DFT results

compound, symmetry, theory, result
Sc3RhSi3, #62, r2SCAN meta-GGA, elastic stiffness constant C11 234 GPa; elastic stiffness constant C12 72.7 GPa; elastic stiffness constant C13 69.3 GPa; elastic stiffness constant C22 210 GPa; elastic stiffness constant C23 93.2 GPa; elastic stiffness constant C33 226 GPa
La2MgMnO6, #148, HSE06 hybrid DFT, calculated band gap Eg 4.0 eV